At the RPBE//rev-vdW-DF2 level, the reaction TiCpCl3* → TiCpCl2* + Cl* on Al-terminated γ-TiAl(110) precovered with 3.7 CH3CH(CH2)CH3 per nm² (slab area 1.37 × 10⁻¹⁴ cm² per cell) (remark: the barrier may be too high, as the path starts above the reactants' lowest state; the surface itself rearranges; the layer rearranges into a higher form than its reference, and a lower one may exist; may include a further rebuilding of the surface) shows an energy of the transition state relative to the gas-phase reactant of 2.32 eV. According to optB88-vdW//rev-vdW-DF2, the O2* → 2O* step on Rh(211) precovered with hexafluoroacetylacetonate (hfac) at 1.7 per nm² (1.78 nm² cell, hfac: hexafluoroacetylacetonate) (remark: the same calculation in rev-vdW-DF2 missed its lab check on clean surfaces' barriers; the layer has a lower arrangement that the search missed; the search may have missed a lower arrangement of the layer; any barrier to entering the layer is left out) has an energy of the transition state relative to the gas-phase reactant of -1.86 eV. At the optB88-vdW//rev-vdW-DF2 level, (CH3)3CNH2* → CH3C(CH2)(CH3)NH2* + H* on Ir(111) already carrying 2.9 × 10¹⁴ CH2CHCH2/cm² (slab area 1.03 × 10⁻¹⁴ cm² per cell) (remark: the same calculation in rev-vdW-DF2 missed its lab check on clean surfaces' barriers; any barrier to entering the layer is left out) shows an energy of the transition state relative to the gas-phase reactant of -0.28 eV. At the r2SCAN+rVV10//rev-vdW-DF2 level, the reaction O2* → 2 O* on Ru(10-15) precovered with 0.6 cymene per nm² (1.69 nm² cell, cymene: p-cymene) (remark: the same calculation in rev-vdW-DF2 missed its lab check on clean surfaces' barriers; the search may have missed a lower arrangement of the layer; any barrier to entering the layer is left out) shows an energy of the transition state relative to the gas-phase reactant of -2.71 eV. According to RPBE//rev-vdW-DF2, the surface reaction HCl(a) → Cl(a) + H(a) over Si-terminated NbSi2(10-12) precovered by Cl at 5.2 per nm² (slab area 1.53 × 10⁻¹⁴ cm² per cell) (remark: any barrier to entering the layer is left out) has an energy of the transition state relative to the gas-phase reactant of 0.42 eV. According to optB88-vdW//rev-vdW-DF2, CH3CH(CH3)OH* dissociation to CH3CH(CH2)OH* + H* on Br/Mo(110) with 5.3 Br atoms/nm² (slab area 1.12 × 10⁻¹⁴ cm² per cell) (remark: the same calculation in rev-vdW-DF2 missed its lab check on clean surfaces' barriers; any barrier to entering the layer is left out) has an energy of the transition state relative to the gas-phase reactant of 0.12 eV. According to optB88-vdW//rev-vdW-DF2, the Si2H6* → SiH3SiH2* + H* step on Si-terminated t-WSi2(112) at a CO precoverage of 9.6 nm⁻² (slab area 1.24 × 10⁻¹⁴ cm² per cell) (remark: the same calculation in rev-vdW-DF2 missed its lab check on clean surfaces' barriers; the layer has a lower arrangement that the search missed; the surface itself rearranges; counts from the reactant's rearranged layer; the search may have missed a lower arrangement of the layer; may include a further rebuilding of the surface; the layer is metastable; the top lies below the separated reactants or products) has an energy of the transition state relative to the gas-phase reactant of 0.46 eV and an energy of the transition state less that on the clean surface, both relative to the gas of 0.54 eV. At the RPBE//rev-vdW-DF2 level, the elementary step SiH3N(CH3)2* → N(CH3)2* + SiH3* on CoSi(100) (Co/Si termination) precovered with 1.9 Cp per nm² (slab area 1.56 × 10⁻¹⁴ cm² per cell) shows an energy of the transition state relative to the gas-phase reactant of 0.63 eV. At the rev-vdW-DF2 level, the reaction AlH3(N(CH3)3)* → AlH3* + N(CH3)3* on Al-terminated Al3Ti(110) precovered with 6.4 I per nm² (slab area 1.4 × 10⁻¹⁴ cm² per cell) (remark: this method missed its lab check on clean surfaces' barriers; the layer has a lower arrangement that the search missed; any barrier to entering the layer is left out; only an estimate, as no saddle converged) shows an energy of the transition state relative to the gas-phase reactant of -0.33 eV. At the r2SCAN+rVV10//rev-vdW-DF2 level, the reaction AlI3* → AlI2* + I* on Al-terminated θ-CuAl2(001) precovered with 8.2 Cl per nm² (1.46 nm² cell) (remark: the same calculation in rev-vdW-DF2 missed its lab check on clean surfaces' barriers; the surface itself rearranges; the layer rearranges into a higher form than its reference, and a lower one may exist; any barrier to entering the layer is left out) shows an energy of the transition state relative to the gas-phase reactant of 0.09 eV. According to r2SCAN+rVV10//rev-vdW-DF2, the reaction SiH3N(CH3)2* → N(CH3)2* + SiH3* on Si-terminated TaSi2(10-12) precovered with 17.7 Ta per nm² (1.53 nm² cell) (remark: the same calculation in rev-vdW-DF2 missed its lab check on clean surfaces' barriers; the layer has a lower arrangement that the search missed; further bonds break past the saddle) has an energy of the transition state relative to the gas-phase reactant of -3.81 eV. At the RPBE//rev-vdW-DF2 level, the surface reaction Si2Cl6* → SiCl2SiCl3* + Cl* on silicon-terminated Mo3Si(110) precovered with 3.0 CO/nm² (slab area 1.35 × 10⁻¹⁴ cm² per cell) (remark: any barrier to entering the layer is left out; DFT didn't follow the whole path) shows an energy of the transition state relative to the gas-phase reactant of 1.20 eV.